DFT results

SiBr2CH3* → CH3* + SiBr2* on Mo(110) by r2SCAN+rVV10//rev-vdW-DF2 (remark: the same calculation in rev-vdW-DF2 missed its lab check; the path may rise further; only an estimate, as no saddle converged; further bonds break past the saddle) -> activation barrier relative to the adsorbed reactant 0.15 eV
the reaction CH3C(CH2)C(CH2)CH2* → CH3C(CH)C(CH2)CH2* + H* on Ru(10-15) by r2SCAN+rVV10//rev-vdW-DF2 (remark: the same calculation in rev-vdW-DF2 missed its lab check) -> activation barrier relative to the adsorbed reactant 0.67 eV